Computed values

Task: estimate the RPBE on r2SCAN geometries result for one impact of a neutral 50 eV Ar atom on slab of Si0.5Ge0.5(100)-(2×1) with one Cl at each end of every surface dimer (at normal incidence, aiming point 0.1 Å from the highest-lying atom (Cl), impact line 0.10 Å from Cl 2.0 Å higher than the top and 0.75 Å from Ge at the top, slab temperature 0 K, at the maximum of the force on the projectile) (remark: not checked against measurements; one trajectory, not a mean).
Answer: P.E. w.r.t. the resting slab and a non-interacting projectile 26.66 eV

Q: What does CCSD(T)//ωB97X-D3(BJ) give for the gas-phase dissociative electron attachment e⁻ + SiMe2Ph → SiMePh⁻ + CH3 (remark: not checked against measurements)?
A: The thermodynamic threshold (T = 0 K) is 1.73 eV.

Task: estimate the harmonic transition-state theory on r2SCAN+rVV10//rev-vdW-DF2 result for the MoSi2(110) surface step SiBr3Cl(a) → SiBr2Cl(a) + Br(a) (tetragonal phase, Mo/Si-terminated) (remark: the same calculation in rev-vdW-DF2 missed its lab check on barriers; the barrier may be too low, as DFT didn't follow the whole path).
Answer: log10 of the rate constant of the forward reaction in s⁻¹ at 200 °C 10.0, log10 of the rate constant of the forward reaction in s⁻¹ at 300 °C 10.5, log10 of the rate constant of the forward reaction in s⁻¹ at 400 °C 10.8, log₁₀(k_−1/s⁻¹), reverse step, per site with θ = 1 for each reacting adsorbate, T = 300 °C 4.8 and log10 γ at 300 °C, γ = reaction probability per gas-surface collision 0.0

Q: What does r2SCAN meta-GGA give for Sb diffusion in bulk hcp Ru (remark: this method missed its lab check)?
A: The relative energy of substitutional Sb, referenced to the most stable Sb state there is 0.00 eV and the relative energy of the substitutional Sb–vacancy pair on Ru sites, referenced to the most stable Sb state there is 2.16 eV.